First-principles data

HSE06 hybrid DFT run on PtCuF₆ (P1̄, #2) finished: calculated band gap E_g = 3.22 eV
HSE06 hybrid DFT run on PaBa₃NaO₆ (R3̄c, #167) finished: calculated band gap E_g = 5.45 eV
HSE06 hybrid DFT run on C₄H₆CoN₁₄ (P1̄, #2) finished: calculated band gap E_g = 3.63 eV
HSE06 hybrid DFT run on PaCo₂Cs₂O₆ (P2₁/m, #11) finished: calculated band gap E_g = 2.42 eV
HSE06 hybrid DFT run on NbYN₂ (P6₃/mmc, #194) finished: calculated band gap E_g = 0.34 eV
r2SCAN meta-GGA run on AuRh₄Ti₅ (Pmmm, #47) finished: calculated band gap E_g = 0.00 eV
HSE06 hybrid DFT run on CrFr₂I₄ (I4/mmm, #139) finished: calculated band gap E_g = 0.00 eV
r2SCAN+rVV10 run on MnKRbS₃ (P1̄, #2) finished: calculated band gap E_g = 0.36 eV
HSE06 hybrid DFT run on LaMgB₅O₁₀ (lanthanum magnesium pentaborate) (P2₁/c, #14) finished: calculated band gap E_g = 7.80 eV
r2SCAN meta-GGA run on GaInF₄ (Cmcm, #63) finished: calculated band gap E_g = 2.98 eV
HSE06 hybrid DFT run on Rb2CeScS4 (P2/m) finished: calculated band gap E_g = 2.55 eV
r2SCAN meta-GGA run on Rh₃La₆C (P2₁/c, #14) finished: calculated band gap E_g = 0.00 eV
r2SCAN meta-GGA run on IrRuMnGe (F4̄3m, #216) finished: calculated band gap E_g = 0.00 eV
HSE06 hybrid DFT run on Mn₃ICl₇ (Cm, #8) finished: calculated band gap E_g = 0.00 eV
HSE06 hybrid DFT run on Au₂Sr₆N (P2₁/c, #14) finished: calculated band gap E_g = 0.00 eV
HSE06 hybrid DFT run on CuPuBr6 (C2/m) finished: calculated band gap E_g = 1.76 eV
HSE06 hybrid DFT run on Mg14NiFeO16 (P4/mmm) finished: calculated band gap E_g = 3.65 eV
HSE06 hybrid DFT run on VTaS₄ (P2/m, #10) finished: calculated band gap E_g = 0.00 eV
r2SCAN+rVV10 run on Fr3IF2 (Immm) finished: calculated band gap E_g = 4.16 eV
r2SCAN meta-GGA run on IrLaSr (P2₁/m, #11) finished: calculated band gap E_g = 0.00 eV
HSE06 hybrid DFT run on C₁₂H₃₆Cl₂P₄W (I4̄2m, #121) finished: calculated band gap E_g = 2.39 eV
HSE06 hybrid DFT run on Pu₂CoCsS₄ (Cmcm, #63) finished: calculated band gap E_g = 0.70 eV
HSE06 hybrid DFT run on Ba2GeS4 (Ama2) finished: calculated band gap E_g = 3.69 eV
HSE06 hybrid DFT run on Cs₃SrAs₂O₈ (C2/m, #12) finished: calculated band gap E_g = 2.17 eV
HSE06 hybrid DFT run on PbAsF₇ (P1̄, #2) finished: calculated band gap E_g = 6.03 eV
r2SCAN meta-GGA run on UCuLi₂S₄ (P2/m, #10) finished: calculated band gap E_g = 0.00 eV
r2SCAN+U run on Nb₃PuK₂O₁₂ (R3̄m, #166) finished: calculated band gap E_g = 1.54 eV
HSE06 hybrid DFT run on Ho₄BaSi₅O₁₇ (P2₁/m, #11) (remark: 4f levels left out) finished: calculated band gap E_g = 6.62 eV
HSE06 hybrid DFT run on K3AgSe2 (R-3c) finished: calculated band gap E_g = 2.97 eV
HSE06 hybrid DFT run on Na2Rh3O6 (C2/m) finished: calculated band gap E_g = 0.27 eV
HSE06 hybrid DFT run on CuLi₂F₆ (Pnnm, #58) finished: calculated band gap E_g = 2.17 eV
r2SCAN meta-GGA run on Li6Bi2O7 (P21/c) finished: calculated band gap E_g = 0.00 eV